Simulation summary

Compound & Symmetry & System & Functional & Remark & Result \\
\hline
clean monoclinic HfO$_{2}$(001) surface & - & O atom (in C6H15O3Si; bonded to C and Si, and to Hf of the surface; O-C 1.45 Å, O-Si 1.63 Å, O-surface Hf 2.68 Å) of reacted Si(OEt)4 (split into C6H15O3Si (on Hf and O) and C2H5O (on Hf)), adsorbate coverage of 0.95 per nm² & PBEsol ΔSCF on r2SCAN+rVV10 geometries & not checked against measurements; the surface is metastable, as it has a lower form; other products may be lower & O 1s XPS chemical shift with respect to gaseous tetraethyl orthosilicate (O bonded to C and Si) 1.15 eV \\
bare Rh(111) & - & O atom (bonded to N) of intact adsorbed Co(CO)3(NO), coverage 1.01 per nm² & RPBE ΔSCF on r2SCAN+rVV10 geometries & not checked against measurements; at best metastable, as a reacted form is lower; a charge-transfer final state, so the main line may lie higher & BE(O 1s) + Φ(adsorbate-free surface) − BE(O 1s, O bonded to N in Co(CO)$_{3}$(NO) gas) -2.44 eV \\
amorphous InZnO_x (In/Zn = 2/1) & - & O atom (neighbours In at 2.06 Å (which has 5 O), In at 2.09 Å (6 O), In at 2.15 Å (6 O)), defect-free, melt-quenched sample 7 & LAK ΔSCF on r2SCAN geometries & not checked against measurements; a learned potential made the glass & core-electron binding energy shift ΔCEBE of O 1s from the O mean in the defect-free film -0.13 eV \\
HfZrO4 & Pc & Sc on Hf's site next to interstitial H, polar orthorhombic phase, Hf and Zr in alternate (001) planes, charge 0, atom: O with 2 Zr at 2.11 to 2.25 Å, 1 Sc at 2.12 Å and 1 Hf at 2.18 Å, 2.1 Å from the defect & HSE06 ΔSCF on r2SCAN geometries & such values missed their lab check & O 1s BE shift referenced to the same crystallographic site in the pristine host -0.22 eV; O 1s binding energy minus its site-averaged value in the defect-free lattice 0.03 eV \\
amorphous GaZnO_x (Ga/Zn = 1/1) & - & O atom (neighbours Ga at 1.83 Å (which has 4 O), Ga at 1.86 Å (4 O), Zn at 2.03 Å (4 O)), defect-free, melt-quenched sample 6 & r2SCAN ΔSCF & not checked against measurements; a learned potential made the glass & core-electron binding energy shift ΔCEBE of O 1s from the O mean in the defect-free film -0.07 eV \\
monoclinic HfO2(010) between TiN(001) electrodes & - & O atom (bonded to 3 Hf at 1.97 to 2.78 Å; 3.0 Å from the defect's centre; 4.5 Å into the monoclinic HfO2(010) from the electrode's outer plane) at interstitial O (4.1 Å into the monoclinic HfO2(010) from the electrode's outer plane) in a stack & r2SCAN ΔSCF & atoms' shifts narrowly missed their lab check; one small model of the interface; the stack has a lower, rebuilt form; includes a wider rearrangement of the stack; atoms move off their sites & ΔE$_{B}$(O 1s) relative to the same atom in the defect-free system -0.79 eV \\
a-InGaZnO (In:Ga:Zn = 3:2:1) & - & O atom (neighbours Ga at 1.86 Å (which has 4 O), Zn at 1.92 Å (4 O), In at 2.15 Å (5 O); 2.91 Å from the defect) at an O vacancy (charge 0; the missing O was bonded to 3 In; nearest metals In at 1.7 Å, In at 2.0 Å, In at 2.3 Å, Ga at 3.0 Å and Ga at 3.5 Å) & LAK ΔSCF on r2SCAN geometries & not checked against measurements; a learned potential made the glass & core-electron binding energy shift ΔCEBE of O 1s from the O mean in the defect-free film 0.03 eV \\
SiO2 on Si0.75Ge0.25(110) strained to Si & - & O atom (bonded to 2 Si at 1.61 Å with an angle of 146°; 3.5 Å from the defect's centre; 5.0 Å into the amorphous SiO2 from the interface) at an O vacancy (charge 0; 3.4 Å into the amorphous SiO2 from the interface) in a stack & HSE06 ΔSCF & atoms' shifts narrowly missed their lab check; one small model of the interface & ΔE$_{B}$(O 1s) relative to the same atom in the defect-free system -0.11 eV \\